Computed values

PET-MAD-S 1.6 (machine-learned potential) run on InAlS3 in #194, -1% equibiaxial strain in (10-10) finished: cell volume per atom = 20 Å³ per atom
evGW0@r2SCAN run on AuAl3In2Se8 in #81, lattice parameters set to AgAl3In2Se8 values finished: threshold energy for strong absorption (10 per micrometer) = 3.242 eV, R at 589 nm = 22.54 %, n(589 nm) = 2.795, optical extinction coefficient at a wavelength of 589 nm = 0.177, n(193 nm) = 2.568, optical extinction coefficient at a wavelength of 193 nm = 1.584
PBEsol run on Li2BeSnSe4 in I-4, at 0.5 GPa finished: electron effective mass = 0.29 m_e
TM run on NiAuPd3In in #187 finished: formation energy from the elements = -0.2 eV atom⁻¹
N12-SX run on C5H4N2O3S2 in #2 finished: calculated direct gap Eg,dir = 3.322 eV
LDA run on CsFeSb in P4/nmm (remark: doubtful: it includes the strain energy of another functional's geometry) finished: formation energy from the elements = -0.1 eV atom⁻¹
r2SCAN run on La2Ni2Au in Cmmm, -2.4% biaxial strain in the (001) plane finished: cell volume per atom = 21 Å³ per atom
HSE06+D3(BJ) run on Ge2H7N3O2 in P-1 finished: calculated energy band gap = 4.9 eV
AM05 run on BaBiSe2F in P4/nmm (remark: doubtful) finished: direction-averaged hole mass mh (harmonic mean) = 1.721 m_e
MACE-MPA-0 (machine-learned potential) run on Mn3FeHg2Al2 in #69 finished: compression modulus = 110 GPa
PBEsol+DMFT run on Y2Cr2C3 in #12, -1% equibiaxial strain in (001) finished: largest long-lived d-shell local moment in the paramagnetic state = 0.231 μ_B, maximum instantaneous local moment of a d shell = 1.868 μ_B, quasiparticle mass renormalization = 1.180
TM run on ordered Zr0.5Ti0.5GeO4 in #82, (001) plane strained biaxially by +2.4%, remaining dimensions unchanged (remark: doubtful) finished: electron effective mass = 7.35 m_e